Calculated properties

1. CdZnSi2As4 (I-4, No. 82), (110) surface plane: r2SCAN semilocal electron affinity 3.92 eV, semilocal ionisation energy 5.22 eV
2. Tl2ZrSeS2 (P21/m, No. 11), (001) surface plane: r2SCAN+rVV10 (remark: about 0.5 eV more on a face of like energy) semilocal electron affinity 3.47 eV, semilocal ionisation energy 4.18 eV